Computed values

- biaxially strained (+1.5%) clean Si(001)-(2×1), reaction In (second layer) + Si (top layer) → In (top layer) + Si (second layer) (direct exchange between the top two layers; the two bonded atoms swap places directly, with no adatom or vacancy to help), cell cross-section 2.44 nm² parallel to the surface: r2SCAN+rVV10 lower bound on the size of the imaginary frequency along the reaction coordinate at the TS 122 1/cm
- α-cristobalite SiO<sub>2</sub>(101) surface with 4.9 single silanols/nm², etch step (*O)3ZrF + HF(g) → (*O)2ZrF2···*OH (HF adding across the Zr-O back bond; Zr in place of the reacting Si atom), computational cell spanning 1.63 nm² in the surface plane: r2SCAN+rVV10 (remark: so low a frequency is only rough) lower limit for the imaginary reaction-coordinate frequency of the activated complex 186 1/cm
- bare Ir(111) facet, reaction Cl* + AlMe2* → AlMe2Cl (ligand's removal by a reducing agent's fragment; following AlMe2Cl → AlMe2* + Cl*; the grafted Al is bonded to three Ir of the surface), cell cross-section 1.02 nm² parallel to the surface: r2SCAN+rVV10 lower bound on the size of the imaginary frequency along the reaction coordinate at the TS 99 1/cm
- Si(100) 2×1 with both atoms of every dimer bearing one H, etch step (*Si)2(*SiH)SiF + HF(g) + H2O(g) → (*Si)(*SiH)SiF2 + *SiH + H2O(g) (HF breaking the Si-Si back bond, with H2O as the proton's relay), simulation cell with a 1.18 nm² cross-section parallel to the surface: r2SCAN+rVV10 (remark: the saddle covers only a later part of the step) lower bound on the barrier's imaginary frequency along the reaction coordinate at the transition state 146 1/cm
- Si<sub>0.5</sub>Ge<sub>0.5</sub>(100) with each Si–Ge dimer capped by OH at Si and H at Ge, alternating sides along the row, etch step (*Ge)(*GeH)(*Si)Si(OH) + HF(g) + H2O(g) → (*GeH)(*Si)SiF(OH) + *GeH + H2O(g) (HF breaking the Si-Ge back bond, with H2O as the proton's relay), reacting Si initially bonded to O (1.66 Å), Si (2.36 Å), Ge (2.39 Å) and Ge (2.47 Å), breaking the 2.39 Å bond, cell area 1.22 nm²: r2SCAN+rVV10 (remark: one random arrangement of the alloy) lower limit for the imaginary reaction-coordinate frequency of the activated complex 903 1/cm
- Ge(111), with one H on each top Ge atom, etch step (*Ge)3GeF + HF(g) + HF(g) → (*Ge)2GeF2 + *GeH + HF(g) (HF breaking the Ge-Ge back bond, with a second HF as the proton's relay), 1.25 nm² cell: r2SCAN+rVV10 lower limit for the imaginary reaction-coordinate frequency of the activated complex 614 1/cm
- bare monoclinic ZrO2(-111), etch step PF3(g) → F (on 1 Zr) + PF2 (on 1 O and 2 Zr) (PF3 breaking its P-F bond), 1.33 nm² cell: r2SCAN+rVV10 (remark: the saddle covers only a later part of the step; so low a frequency is only rough) lower limit for the imaginary reaction-coordinate frequency of the activated complex 84 1/cm
- clean AlAs (110), reaction P (adatom) + As (top layer) → P (top layer) + As (adatom) (an adatom's exchange into the top layer), cell cross-section 1.36 nm² parallel to the surface: r2SCAN+rVV10 lower bound on the size of the imaginary frequency along the reaction coordinate at the TS 94 1/cm
- a-Si<sub>3</sub>N<sub>4</sub> (NH<sub>2</sub> areal density = 4.3 nm⁻², NH areal density = 4.3 nm⁻²), etch step (*N)3Si(NH2) + HCl(g) → (*N)3SiCl + NH3(g) (HCl replacing NH2), Si site with initial Si-N bond lengths of 1.72, 1.75, 1.77 and 1.77 Å, cleavage of the 1.72 Å bond, 1.16 nm² surface cell: r2SCAN+rVV10 (remark: one patch of a glass that a learned potential made; one site of one small amorphous model; the saddle covers only a later part of the step; the surface is metastable, as it has a lower form; so low a frequency is only rough) lower limit for the imaginary reaction-coordinate frequency of the activated complex 186 1/cm
- clean AlN(10-10), etch step Br2(g) → Br (on 1 Al and 1 N) + Br (on 1 Al) (Br2 breaking its Br-Br bond), computational cell spanning 0.93 nm² in the surface plane: r2SCAN+rVV10 (remark: so low a frequency is only rough) lower limit for the imaginary reaction-coordinate frequency of the activated complex 67 1/cm
- OH-terminated amorphous InGaZnO<sub>4</sub> (6.9 OH nm⁻²), reaction O-H* + SiCl4 → O-SiCl3* + HCl (first ligand exchange), calculated in a cell of 1.16 square nanometers: r2SCAN+rVV10 (remark: one patch of a glass that a learned potential made; so low a frequency is only rough) lower limit for the imaginary reaction-coordinate frequency of the activated complex 149 1/cm
- amorphous HfO2 with 6.7 OH per nm², reaction Hf(NO3)4 → Hf(NO3)3* + NO3*, 1.19 nm² cell: r2SCAN+rVV10 (remark: one patch of a glass that a learned potential made) lower bound for the imaginary normal-mode frequency of the first-order saddle point 72 1/cm
- amorphous Al<sub>2</sub>O<sub>3</sub> surface with an OH density of 7.2 nm⁻², reaction C3H9Si* + H2O → C3H10OSi + H* at a full inhibitor layer of (dimethylamino)trimethylsilane (bound by SiMe3(NMe2) + H* → SiC3H9* + C2H7N; 2.7 per nm²), cell footprint 1.11 nm²: r2SCAN+rVV10 (remark: one patch of a glass that a learned potential made; the slab has a lower form) lower bound for the imaginary normal-mode frequency of the first-order saddle point 169 1/cm
- amorphous WO<sub>3</sub> with 4.1 × 10¹⁴ OH/cm² (model of W native oxide), reaction MoCp2H2 → MoH(C5H5)2* + H* (MoCp2H2 = bis(cyclopentadienyl)dihydridomolybdenum), cell footprint 1.46 nm²: r2SCAN+rVV10 (remark: an unconfirmed saddle; one patch of a glass that a learned potential made) lower bound for the imaginary normal-mode frequency of the first-order saddle point 332 1/cm
- a-Si<sub>2</sub>N<sub>2</sub>O surface with 1.7 NH<sub>2</sub> nm⁻², 3.4 OH nm⁻² and 3.4 NH nm⁻², reaction N-H* + SnCl4 → N-SnCl3* + HCl, cell footprint 1.18 nm²: r2SCAN+rVV10 (remark: one patch of a glass that a learned potential made; the slab has a lower form) lower bound for the imaginary normal-mode frequency of the first-order saddle point 952 1/cm, zero-point vibrational energy (ZPVE) correction to the transition-state energy vs separated reactants -0.03 eV